CsNaSeF6 in P312, +2% biaxial strain in the (0001) plane
functional: DD-r2SCANH
calculated band gap: 8.56 eV

kesterite-type Cu$_{2}$ZnSnSe$_{4}$
functional: r2SCAN meta-GGA
remark: doubtful: the gap is so narrow that the bands may be crossed or inverted
calculated band gap: 0.08 eV
experiment: band gap = 1.0 eV (direct)

monoclinic Rb$_{2}$AlGaSiGe in Cm, No. 8
functional: r2SCAN meta-GGA
calculated band gap: 0.36 eV

cubic NaLiTe in F$\bar{4}$3m, No. 216
functional: SCAN0
calculated band gap: 4.26 eV

trigonal Mo$_{2}$SSe$_{2}$Te in P3m1, No. 156
functional: r2SCAN+rVV10
calculated band gap: 0.00 eV

AgInTe2 in I-42d, +1.5% uniaxial strain along [110]
functional: r2SCAN meta-GGA
calculated band gap: 0.53 eV
experiment: unstrained AgInTe2 (I-42d): band gap = 1.0 eV (bulk)

rhombohedral NaSnSb in R3m, No. 160
functional: HSE12s
calculated band gap: 0.16 eV

rhombohedral Ta$_{2}$GeC in R3m, No. 160
functional: DFT-LDA
calculated band gap: 0.00 eV

monoclinic Cs$_{4}$AuHCl$_{2}$ in P2/m, No. 10, uniaxial [010] strain of +0.5%
functional: HSE06 hybrid DFT
calculated band gap: 3.27 eV

FeB-type HfSi
functional: HISS
calculated band gap: 0.00 eV

cubic CdSe in F$\bar{4}$3m, No. 216, -1.2% equibiaxial strain in (110)
functional: HSEsol
calculated band gap: 1.33 eV
experiment: unstrained CdSe (zincblende, F-43m): band gap = 1.7 eV (300 K)

orthorhombic CaZrNb$_{2}$B$_{8}$ in Immm, No. 71
functional: HSEsol
calculated band gap: 0.00 eV

cubic LiTaF$_{6}$ in Fm$\bar{3}$m, No. 225
functional: MS2
calculated band gap: 6.55 eV

hexagonal YCuAs in P6$_{3}$/mmc, No. 194
functional: HISS
calculated band gap: 0.00 eV

monoclinic In$_{2}$AlSb$_{3}$ in Cm, No. 8
functional: optPBE-vdW
calculated band gap: 0.00 eV

post-perovskite CaPtO$_{3}$
functional: TPSSh
calculated band gap: 2.38 eV

tetragonal MgSc$_{2}$Cd in P4/mmm, No. 123, lattice fixed to that of MgSc$_{2}$In
functional: DFT-LDA
calculated band gap: 0.00 eV

rhombohedral CsB$_{2}$NbO$_{6}$ in R$\bar{3}$m, No. 166
functional: N12
calculated band gap: 2.27 eV

tetragonal CaCdF$_{4}$ in P4/mmm, No. 123
functional: HISS+SOC
calculated band gap: 7.52 eV

monoclinic In$_{3}$AlSb$_{3}$As in Cm, No. 8
functional: TASK
calculated band gap: 0.90 eV

tetragonal LaBiV$_{2}$O$_{8}$ in I$\bar{4}$m2, No. 119
functional: HSE06 hybrid DFT
calculated band gap: 4.43 eV

rhombohedral NaAuF$_{2}$ in R$\bar{3}$m, No. 166
functional: SCAN0
calculated band gap: 3.68 eV

orthorhombic SiTe$_{2}$ in Ibam, No. 72
functional: HSE06+D3(BJ)
calculated band gap: 0.25 eV

tetragonal CaYPt$_{2}$ in P4/mmm, No. 123, uniaxial [001] strain of +0.75%
functional: r2SCAN meta-GGA
calculated band gap: 0.00 eV